Calculated properties

We ran r²SCAN with half a core hole on an O atom (neighbours Ga at 1.87 Å (which has 4 O), Ga at 1.91 Å (5 O), In at 2.14 Å (4 O); 3.65 Å from the defect) at an O vacancy (charge 0; the missing O was bonded to 2 In and 2 Zn; nearest metals In at 2.1 Å, In at 2.1 Å, Zn at 2.5 Å, Zn at 2.6 Å and Ga at 3.7 Å) in low-density a-InGaZnO<sub>4</sub> (ρ = 5.24 g/cm³) (1 eV broadening, energy scale calibrated to ZnO's measured peak) (remark: not checked against measurements; a learned potential made the glass; includes a lasting rearrangement of the glass) and found that its peak absorption cross section at the oxygen K edge (1st peak out of 2) is 1.45 Mb and its σ<sub>peak</sub> (O K-edge, 2nd of 2 peaks) is 1.00 Mb.